Hf3ZrS8 in P-3m1, neutral S vacancy (site 2 of 4), 36-atom cell by PBE+D3(BJ) => average outward displacement of the defect's nearest neighbors 0.322 Å, maximum displacement of a host atom from its unrelaxed position 0.339 Å
marcasite iron ditelluride in Pnnm, #58, point defect Sb_{Te}, 1 in every 16 substituted by DFT (PBE) => N(E) within ~0.4 eV of EF 0.371 states/eV per atom
InAlPAs in P3m1 by DFT (PBE) => incompressibility 63 GPa
Pt2SSe3 in Pm, #6 by rev-vdW-DF2 => mean interlayer d-spacing 4.962 Å